DFT results

PdNiAgIn2 (P3m1, trigonal), at 8 GPa / hybrid DFT (HSE06) / average DOS within approximately ±0.2 eV of the Fermi level 0.404 states/eV per atom
Mo2Ru (P-3m1, trigonal) / DFT (r2SCAN) / average volume per atom 15.0 Å3/atom
Zn6SnO8 (Fm-3m) / optPBE-vdW / average volume per atom 11.2 Å3/atom
Zn5S3SeTe (Imm2, orthorhombic) / DFT (PBEsol) (remark: doubtful) / low-frequency dielectric constant 10.1
Mg2PSb3 (Cmc21, orthorhombic) / N12 / theoretical direct band gap 0.399 eV
ZnMn2SnO6 (R3) / PET-OMat-S (machine-learned potential) (remark: without LO-TO splitting) / highest Γ-point phonon frequency 574 cm⁻¹
Nb3Se2 (I4/mmm, tetragonal) / SCAN+rVV10 / average volume per atom 19.6 Å3/atom
Ta3Pd (Pm-3n) / hybrid DFT (HSE06) / lowest q = 0 optical phonon frequency ν_opt (minus sign if imaginary) 69.84 cm⁻¹
NbSiC2 (P63mc, hexagonal) / SevenNet-l3i5 (machine-learned potential) (remark: without LO-TO splitting) / highest Γ-point phonon frequency 709 cm⁻¹
HfTi3Ga4Sb4 (I4mm, tetragonal) / PET-MAD-S 1.6 (machine-learned potential) / lowest q = 0 optical phonon frequency ν_opt (minus sign if imaginary) 70.13 cm⁻¹
KAuSe2 (P4/mbm, tetragonal), -3% biaxial strain in the (100) plane / PET-MAD-S 1.6 (machine-learned potential) / lowest q = 0 optical phonon frequency ν_opt (minus sign if imaginary) 15.34 cm⁻¹
SrLaRh2N2 (P-4m2, tetragonal) / hybrid DFT (HSE06) / lowest q = 0 optical phonon frequency ν_opt (minus sign if imaginary) 85.60 cm⁻¹